| Compound | Theory | log10 of the rate constant of the forward reaction in s⁻¹ at 200 °C | log10 of the rate constant of the forward reaction in s⁻¹ at 300 °C | log10 of the rate constant of the forward reaction in s⁻¹ at 400 °C | log₁₀(k_−1/s⁻¹), reverse step, per site with θ = 1 for each reacting adsorbate, T = 300 °C |
|---|---|---|---|---|---|
| the reaction Al(CH3)(Cp)* → Al(Cp)* + CH3* on Al/Co-terminated CoAl(110) | harmonic transition-state theory on RPBE//rev-vdW-DF2 | -2.5 | 0.0 | 1.7 | -2.5 |